DFT results

hydroxylated α-cristobalite SiO2(101) (single silanols, 4.9 OH/nm²), reaction O-GaEt2* + H2 → O-GaHEt* + C2H6 (co-reactant's ligand exchange; following O-H* + GaEt3 → O-GaEt2* + C2H6; the grafted Ga is bonded to one O and one OH of the surface), 1.63 nm² cell by HSE06-D3(BJ)//r2SCAN+rVV10 (remark: r2SCAN+rVV10 missed its lab check on barriers) → activation barrier (from the adsorbed state) 1.80 eV, transition-state energy (relative to the separated reactants) 1.71 eV, reverse barrier (from the adsorbed products) 2.43 eV, overall barrier (largest rise from any state to a later one, desorption included) 1.80 eV